Formula  Space group  Theory  MCA constant K from self-consistent r2SCAN calculations [MJ/m³]  Magnetocrystalline anisotropy energy (MAE) per magnetic atom from self-consistent r²SCAN calculations [meV]
hexagonal WFe  P6_3/mmc  r2SCAN with spin-orbit coupling, self-consistent  -19.87  -3.394
tetragonal Mn5Os2Ga  P-4m2  r2SCAN with spin-orbit coupling, self-consistent  13.62  1.876
hexagonal YCo4Ir  P-6m2  r2SCAN with spin-orbit coupling, self-consistent  23.84  3.271
orthorhombic Hf2FeAl3  Pmna  r2SCAN with spin-orbit coupling, self-consistent  0.22  0.137
trigonal V2MnBiPo2  P-3m1  r2SCAN with spin-orbit coupling, self-consistent  -4.93  -1.523
trigonal MnScCr2Te6  P-31m  r2SCAN with spin-orbit coupling, self-consistent  -3.53  -1.970
tetragonal MnFePt2  P4/mmm  r2SCAN with spin-orbit coupling, self-consistent  -7.64  -1.361
orthorhombic Mn5Ir3  Cmmm  r2SCAN with spin-orbit coupling, self-consistent  4.10  0.565
Co3Ni  P63/mmc  r2SCAN with spin-orbit coupling, self-consistent  -0.26  -0.017
tetragonal TaFe3  I-42d  r2SCAN with spin-orbit coupling, self-consistent  0.19  0.021
tetragonal Co3Pt4Sb  I4/mmm  r2SCAN with spin-orbit coupling, self-consistent  -1.47  -0.356
trigonal CoCr4Te8  P-3m1  r2SCAN with spin-orbit coupling, self-consistent  0.41  0.170
tetragonal Fe3Ni  P4/mmm  r2SCAN with spin-orbit coupling, self-consistent  -0.39  -0.028
CeY2Fe9  R-3m  r2SCAN with spin-orbit coupling, self-consistent  -0.80  -0.095
hexagonal MgMnCo3Ge  P6_3mc  r2SCAN with spin-orbit coupling, self-consistent  1.35  0.165
MnAu  P4/mmm  r2SCAN with spin-orbit coupling, self-consistent  -19.85  -4.075